How well do first-principles methods describe LaI3 (Cmcm)?

### Formation energy
| source | value | notes |
|---|---|---|
| r2SCAN+D4 | -2.047 eV/atom | calculated |
| r2SCAN+D3(BJ) | -2.06 eV/atom | calculated |
| rev-vdW-DF2 | -1.943 eV/atom | calculated |
| SevenNet-l3i5+D3(BJ) (machine-learned potential) | -1.89 eV/atom | calculated |
| rVV10 | -1.945 eV/atom | calculated |
| MACE-MPA-0+D3(BJ) (machine-learned potential) | -1.936 eV/atom | calculated |
| HSE06+D3 | -1.764 eV/atom | calculated |
| PBEsol | -1.542 eV/atom | calculated |
| optB86b-vdW | -1.96 eV/atom | calculated |
| r2SCAN+rVV10 | -1.773 eV/atom | calculated |
| r²SCAN | -1.778 eV/atom | calculated |
| vdW-DF3-opt2 | -1.92 eV/atom | calculated |
| HSE06+D3(BJ) | -2.135 eV/atom | calculated |
| measured | -657.3 kJ/mol, or -1.703 eV/atom | formation enthalpy, 298 K |